Simulation summary

According to WC, In4PAs2Sb (Cm) (biaxial ε∥ = -0.75%, (001) plane) has a calculated energy band gap of 0.00 eV.
At the PBE0@PBE level, MoTe4Br (P-1) (pressure: 1 GPa) shows a calculated energy band gap of 1.78 eV.
According to RPBE, LaZn3Si2 (P6/mmm) has a calculated energy band gap of 0.00 eV.
At the GGA-PBEsol level, Fe3Co4PtNi4 (Pmm2) shows a calculated energy band gap of 0.00 eV.
According to mBJ, InAlO3 (P6_3/mmc) has a calculated energy band gap of 4.06 eV.
According to GGA-PBEsol, Ti2CSi (Pmm2) has a calculated energy band gap of 0.00 eV.
At the GGA-PBEsol level, ordered Na0.5Li0.5Ge (Imm2) shows a calculated energy band gap of 0.00 eV.
At the GGA-PBE level, Ba2Ta2O7 (Fd-3m) (remark: doubtful) shows a calculated energy band gap of 1.15 eV.